formula & space group & system & theory & result \\
\hline
1T-TiSeS & - & - & rev-vdW-DF2 & elastic constant C13 12.18 GPa; elastic constant C33 43.58 GPa; elastic constant C44 15.00 GPa; Poisson's ratio (Hill average) 0.215 \\
MnNi2Bi3S6 & C2/m & - & DFT-PBEsol & density 6.897 g/cm³; mean distance to the nearest neighbour 2.412 Å; lattice constant a 5.896 Å; lattice constant b 10.23 Å; lattice constant c 8.185 Å; β of the conventional cell 104.7 ° \\
Ti3Nb2V2N7 & R3m & at 20 GPa & AM05 & density of states within about 0.4 eV of the Fermi level 0.530 states/eV per atom \\
BaSn$_{2}$O$_{3}$ & C2/c, No. 15 & at a pressure of 2 GPa & DFT-PBEsol & theoretical smallest direct gap 1.430 eV \\